Task: estimate the r2SCAN on HSE06 geometries result for a carbon–fluorine defect pair (C_Si–F_C) in 4H-carborundum (4H polytype, charge 0, spin 1/2, on the hexagonal site of Si and the quasi-cubic site of C, about Cs symmetry, nucleus: Si with 4 C at 1.88 to 1.91 Å, 2.8 Å from the atom with the most spin, mean of 2 alike).
Answer: Voronoi spin population of the atom 0.013 electrons